Calculated properties

Formula & Space group & System & Method & Remark & Result \\
\hline
gas-phase dissociative ionization e⁻ + Al(NEtMe2) → Al⁺ + NEtMe2 + 2 e⁻ & - & - & CCSD(T)//ωB97X-D3(BJ) & not checked against measurements & 0 K thermochemical threshold energy 6.63 eV \\
non-crystalline Si$_{2}$N$_{2}$O with functional groups at areal densities of 1.7 nm⁻² (NH$_{2}$), 3.4 nm⁻² (OH) and 3.4 nm⁻² (NH) & - & etch step (*NH)2(*O)SiF + HCl(g) → (*NH)(*O)SiClF + *NH2 (HCl breaking the Si-N back bond), on the Si atom starting with Si–F (1.59 Å), Si–O (1.64 Å) and Si–N (1.69, 1.71 Å) bonds, rupture of the 1.71 Å bond, 1.18 nm² per cell & r2SCAN+rVV10 & its edge-sharing tetrahedra may be unusually reactive; one patch of a glass that a learned potential made; one site of one small amorphous model; the surface is metastable, as it has a lower form & Δμ$_{z}$ per cell (surface with adsorbed products − initial surface, z pointing out of the surface) -0.01 e Å \\
reaction Al(N(CH3)2)(C2H5)2* → Al(N(CH3)2)(C2H5)* + C2H5* on Al/Sc-terminated Al3Sc(111) & - & - & harmonic transition-state theory on r2SCAN+rVV10//rev-vdW-DF2 & the same calculation in rev-vdW-DF2 missed its lab check on barriers & 200 °C forward rate constant, log10(k/s⁻¹) 7.8; 300 °C forward rate constant, log10(k/s⁻¹) 8.7; 400 °C forward rate constant, log10(k/s⁻¹) 9.3; lg(k$_{rev}$/s⁻¹) at 300 °C, site-normalised, unit coverages 6.1; log10 of the reactive sticking coefficient at 300 °C 0.0 \\
bare TiN(100) surface & - & reaction [C4H7O]* + Ru(EtCp)(dmpd) → dmpd* + [C4H7O]Ru(EtCp)* (Ru(EtCp)(dmpd) = (2,4-dimethylpentadienyl)(ethylcyclopentadienyl)ruthenium) at a full inhibitor layer of butanal (bound by butanal → C4H7O* + ½ H2; 5.6 per nm²), less one molecule per cell,, 1.78 nm² periodic slab, gas held at 10 Pa & transition-state theory on r2SCAN+rVV10 & not checked against measurements; a structure isn't fully relaxed; from a constrained structure, not a true saddle; the final products' energy is unknown; with estimated vibrations & log10(net TOF / s⁻¹) at 150 °C, without competing reactions -50.5; log10(net TOF / s⁻¹) at 250 °C, without competing reactions -41.1; log10(net TOF / s⁻¹) at 350 °C, without competing reactions -34.7 \\
tetragonal-phase (P4mm) BaTiO$_{3}$(001) with RuO$_{2}$-terminated SrRuO$_{3}$(001) top and bottom contacts shorted together & - & 17 cation planes thick, ending in BaO, cubic perovskite SrRuO3 strained to fit the film, abrupt single-domain model, at the interface that the polarization points away from & r2SCAN+rVV10 & not checked against measurements & surface density of contacts between the film's Ba and the electrode's Ru 25.4 per nm²; shortest Ba(film)–Ru(electrode) distance 3.45 Å; mean contact distance d(Ba_film–Ru_electrode) 3.45 Å; surface density of contacts between the film's Ba and the electrode's Sr 6.4 per nm²; shortest Ba(film)–Sr(electrode) distance 3.97 Å; mean contact distance d(Ba_film–Sr_electrode) 3.97 Å \\
O-vacancy complex with 2 N in place of 2 neighboring O, near the interface between amorphous Al$_{2}$O$_{3}$ and the amorphous InGaZnO$_{4}$ beneath it & - & depth in a-Al$_{2}$O$_{3}$ = 5.1 Å, relative to interface 1 & HSE06 hybrid DFT & one site in one model; the glass itself may hold the carrier; the defect moves or rebonds away from this site; includes a wider rearrangement of the stack; this method missed its lab check & (+2/0) charge transition level above the a-InGaZnO$_{4}$ VBM 2.19 eV \\
the aqueous oxidation of the Ge-Si bond of Ge(OSiH3)(SiH3)2-SiH3 (a cluster model of SiGe under its native oxide) by peracetic acid & - & 3 further explicit waters, etchant at 1 mol/L, multistep oxidation & ωB97M-V/SMD//B3LYP-D4 & this method missed its lab check & reactant complex (RC) electronic energy relative to infinitely separated reactants -41.9 kJ/mol; electronic energy of the first saddle point (Si–O bond making with H transfer) relative to the separated-reactant asymptote 14.2 kJ/mol; electronic energy of the intermediate relative to the separated reactants (with the bond whole) 6.0 kJ/mol; electronic energy of the second transition state relative to the separated reactants (Ge-O forms, Ge-Si breaks, O-O breaks and H transfer) 22.5 kJ/mol; electronic energy of the product complex relative to the isolated reactants -500.9 kJ/mol \\
TaRhGe & Pnma & axes b < a < c & r2SCAN meta-GGA & - & lattice parameter a 6.431 Å; b-axis lattice constant 3.830 Å; unit-cell parameter c 7.425 Å \\
ε-TiO & - & - & RPBE//rev-vdW-DF2 & not checked against measurements & harmonic ΔG of formation from Ti(s) + O$_{2}$(g) at 200 °C and 1 bar O$_{2}$ -2.089 eV per atom; harmonic ΔG of formation from Ti(s) + O$_{2}$(g) at 300 °C and 1 bar O$_{2}$ -2.036 eV per atom; harmonic ΔG of formation from Ti(s) + O$_{2}$(g) at 400 °C and 1 bar O$_{2}$ -1.983 eV per atom \\
NHN adsorbed on Mo(110) & - & - & rev-vdW-DF2 & - & shortest N-Mo distance (adsorbate N, surface Mo) 2.01 Å; N–N bond length in the adsorbate 1.43 Å; N–H bond length in the adsorbate 1.03 Å \\
initially clean Si(100)-p(2×2) (asymmetric dimers) with 5.1 Cl/nm² added & - & recoil ejection of SiCl from the surface, 1.18 nm² cell, 0 K, initial velocity along the outward normal given to the whole SiCl unit, which is anchored by 3 Si-Si bonds and whose Si sits 1.94 Å below the top atom & PBEsol on r2SCAN geometries & the same calculation in r2SCAN missed its lab check on differences between elements' cohesive energies & energy to remove a neutral SiCl fragment to infinity without any relaxation 6.04 eV \\
SiH$_{3}$_ad on the mixed Ni–Si termination of NiSi(111) already covered by Si adatoms at an areal density of 2.6 nm⁻² & - & slab cell with a surface area of 1.16 nm² & r2SCAN+rVV10//rev-vdW-DF2 & the same calculation in rev-vdW-DF2 missed its lab check on clean surfaces & formation energy relative to SiH$_{4}$(g) and H$_{2}$(g) -0.70 eV; adsorption energy relative to that on the clean surface (positive = destabilized) 0.28 eV \\
the reaction HCl* + O* → OH* + Cl* on Mo/N-terminated β-Mo2N(001) & - & - & rev-vdW-DF2 & not checked against measurements & reaction energy for separately adsorbed reactants and products -1.64 eV \\
Si-terminated NiSi$_{2}$(111) surface reaction Cp → cyclo[CCHCHCHCH] + H (all species adsorbed) & - & - & rev-vdW-DF2 & this method missed its lab check & E$_{TS}$ − E$_{IS}$, with the adsorbed reactant as initial state 1.33 eV \\
amorphous HfO$_{2}$ with 6.7×10¹⁴ OH/cm² & - & reaction [C5H7O2]* + HfCp2Me2 → Me* + [C5H7O2]Hf(C5H5)2Me* (HfCp2Me2 = bis(cyclopentadienyl)dimethylhafnium) at a full inhibitor layer of acetylacetone (enol) (bound by Hacac + OH* → C5H7O2* + H2O; 3.3 per nm²), 1.19 nm² periodic slab, gas held at 10 Pa & transition-state theory on r2SCAN+rVV10 & not checked against measurements; a higher saddle may lie on the way; a product has no bond to the surface, and might desorb; an unconfirmed saddle; one patch of a glass that a learned potential made; with estimated vibrations & decadic logarithm of the reverse reaction rate constant, k in s⁻¹, at 250 °C 0.2 \\
amorphous TiO$_{2}$ with 4.1×10¹⁴ OH/cm² & - & reaction Ru(tmm)(CO)3 → Ru(tmm)(CO)2* + CO (Ru(tmm)(CO)3 = tricarbonyl(trimethylenemethane)ruthenium) at a full inhibitor layer of pyridine (bound by pyridine + H* → C5H6N*; 1.4 per nm²), in-plane cell area 1.46 nm² & rev-vdW-DF2//r2SCAN+rVV10 & not checked against measurements; an unconfirmed saddle; one patch of a glass that a learned potential made; the reference layer relaxed to a lower form & ΔE$_{TS}$ (vs. separated reactants) 1.13 eV; transition-state energy relative to the adsorbed state 1.73 eV; ΔE‡ shift of the TS level by the inhibitor (inhibited − uninhibited, best site on each) 0.07 eV \\
breakdown of HCOOH already adsorbed on copper (111) into HCO* and OH* & - & - & optB88-vdW//rev-vdW-DF2 & not checked against measurements & reaction energy for separately adsorbed reactants and products 0.84 eV \\
the gas-phase dissociative electron attachment e⁻ + Al(NH2)2 → Al(NH2) + NH2⁻ & - & - & PBE0-D3(BJ)//ωB97X-D3(BJ) & not checked against measurements & 0 K thermochemical threshold energy 2.13 eV \\
α-quartz SiO$_{2}$ & P3$_{2}$21 & substitutional phosphorus impurity at the oxygen site (P$_{\mathrm{O}}$), minimum-energy configuration at every charge state & HSE06 hybrid DFT & the spin is unsure; the supercell may bias an open shell's anisotropy; not checked against measurements & (+1/0) charge transition level above the VBM at -1.5% hydrostatic volume change 2.236 eV; (+1/0) charge transition level above the VBM at +1.5% hydrostatic volume change 2.216 eV; defect level E(+1/0) − E$_{v}$, (001) biaxial strain of -2% 2.281 eV; defect level E(+1/0) − E$_{v}$, (001) biaxial strain of +2% 2.183 eV; ε(+1/0) − E$_{VBM}$ for the lowest-energy orientation under [100] uniaxial stress at -1% strain 2.247 eV; ε(+1/0) − E$_{VBM}$ for the lowest-energy orientation under [100] uniaxial stress at +1% strain 2.218 eV \\
Sc in place of Ga at the 180° domain wall on (10-10) in wurtzite GaN & - & the zigzag inversion boundary IDB*, charge 0, one defect per 99 Å² of wall & r2SCAN+rVV10 & not checked against measurements & E$_{b}$ to the domain wall (positive if attractive) 0.123 eV; unsigned energy difference of the defect between the two domains 0.000 eV \\
wurtzite AlN co-doped with In (8.33% of cation sites) and Y (8.33% of cation sites) & - & zero stress, one Al$_{40}$In$_{4}$Y$_{4}$N$_{48}$ special quasirandom structure (SQS) & DFT (PBEsol) & - & longitudinal sound velocity v$_{33}$^D 9.15 km/s \\
tetragonal (P42/nmc) Hf$_{0.5}$Zr$_{0.5}$O$_{2}$ doped with 6.25 at.% Ce (cation basis) & - & on a (111) polar-phase template at -1% epitaxial strain, in its own energetically favored orientation, one Hf$_{15}$Zr$_{15}$Ce$_{2}$O$_{64}$ quasirandom configuration & r2SCAN meta-GGA & not checked against measurements & shortest pseudocubic lattice parameter 5.088 Å; intermediate-length cell edge in the pseudocubic setting 5.095 Å; longest pseudocubic lattice constant 5.241 Å \\
interstitial Cl in amorphous In-Ga-Zn-O with an In:Ga:Zn atomic ratio of 2:3:1 & - & electron chemical potential at the CBM, ½Cl$_{2}$ as the reservoir & DD-PBE0 & a learned potential made the glass; not checked against measurements & root-mean-square deviation of the formation energy from its site average, charge -1 0.48 eV \\
α-MoSi2 & I4/mmm & P on Mo's site & DFT (PBEsol) & not checked against measurements & hydrostatic strain-induced shift in formation energy at ΔV/V = -1.5% 123 meV; hydrostatic strain-induced shift in formation energy at ΔV/V = +1.5% -130 meV; strain-induced change in formation energy, (001) biaxial strain of -2% 180 meV; strain-induced change in formation energy, (001) biaxial strain of +2% -350 meV; change in defect formation energy at -1% strain under uniaxial stress along [100], most favorable orientation 2 meV; change in defect formation energy at +1% strain under uniaxial stress along [100], most favorable orientation -96 meV \\
amorphous In-Ga-Zn oxide (In:Ga:Zn = 5:1:6) & - & In atom (neighbours O at 2.11, 2.18, 2.24, 2.25 and 2.29 Å; H at 1.87 Å; nearest metal In at 3.07 Å; 1.87 Å from the defect) at an O vacancy holding two H (charge +2; as one H on metal and a hydroxyl; the missing O was bonded to 3 In; nearest metals In at 2.0 Å, In at 2.3 Å, In at 2.6 Å, In at 2.9 Å and In at 3.3 Å) & r2SCAN meta-GGA & not checked against measurements; a learned potential made the glass; without the cell's charged background, about 0.2 eV higher per unit of positive charge; with the core hole its sign may differ & initial-state In 1s core-level shift (CLS) from the mean In binding energy in the defect-free film 0.30 eV; ΔE$_{B}$(In 1s, initial state) with respect to the same site in the defect-free cell 0.35 eV \\
the reaction Sc(acac)* + H* → Sc* + Hacac* on Sc/Si-terminated ScSi(010) (axes c < a < b) & - & Hacac: acetylacetone (enol), acac: acetylacetonate & harmonic transition-state theory on RPBE//rev-vdW-DF2 & the program warned about an electronic state; the saddle is only one stage's, and another may be higher; DFT didn't follow the whole path & log10 k$_{fwd}$ (s⁻¹ per site, unit coverages) at 200 °C -27.1; log10 k$_{fwd}$ (s⁻¹ per site, unit coverages) at 300 °C -20.1; log10 k$_{fwd}$ (s⁻¹ per site, unit coverages) at 400 °C -15.2; lg(k$_{rev}$/s⁻¹) at 300 °C, site-normalised, unit coverages 9.4 \\
GaN & - & nitrogen–aluminum defect pair (N$_{\mathrm{i}}$–Al$_{\mathrm{Ga}}$), charge -1, atom: Ga with 4 N at 1.80 to 1.96 Å, 1.8 Å from the defect & HSE06 ΔSCF on r2SCAN geometries & such values missed their lab check, which had only other elements & ΔE$_{B}$(Ga 2p) relative to the perfect crystal -0.88 eV \\
clean W(110) surface & - & reaction MoCl5 → MoCl4* + Cl* at a full inhibitor layer of CF3COOH (bound by CF3COOH → C2OF3* + O* + ½ H2; 3.4 per nm²), in-plane cell area 1.48 nm² & r2SCAN+rVV10 & not checked against measurements; from a constrained structure, not a true saddle & ΔE$_{TS}$ (vs. separated reactants) -1.39 eV; ΔE‡ shift of the TS level by the inhibitor (inhibited − uninhibited, best site on each) 5.37 eV \\
Ta & Im-3m & Mg on Ta's site at the 1/2⟨111⟩ edge dislocation, Burgers vector 1/2⟨111⟩, line along ⟨112⟩, glide plane (110), one defect per 8.0 Å of line & r2SCAN on PBEsol geometries & this method missed its lab check & segregation energy to the dislocation, sign chosen so that positive means attraction 0.33 eV \\
CCN* dissociation into CN* and C* on Ir(111) & - & - & RPBE//rev-vdW-DF2 & not checked against measurements & reaction energy for separately adsorbed reactants and products 0.46 eV \\
amorphous InGaZnO$_{4}$ generated with a cooling rate of 3 K/ps & - & Ga atom (bonded to 4 O; 3.94 Å from the defect) at an O vacancy (charge 0; the missing O was bonded to 2 In and 1 Ga; nearest metals Ga at 1.5 Å, In at 1.8 Å, In at 2.4 Å, Zn at 3.2 Å and Zn at 3.2 Å) & LAK on r2SCAN geometries & such values missed their lab check; a learned potential made the glass & ⁷¹Ga NMR quadrupolar coupling parameter C_Q -3.1 MHz \\
atomic Cu adsorbed on Al-terminated θ-CuAl2(001) precovered with 21.9 Cu per nm² & - & slab cell with a surface area of 1.46 nm² & rev-vdW-DF2 & the surface itself rearranges; the layer rearranges into a lower form than its reference; the layer has a lower arrangement that the search missed; the layer is metastable & minimum Cu(ads)-Cu(surf) bond distance 2.43 Å; shortest Cu-Al distance (adsorbate Cu, surface Al) 2.54 Å \\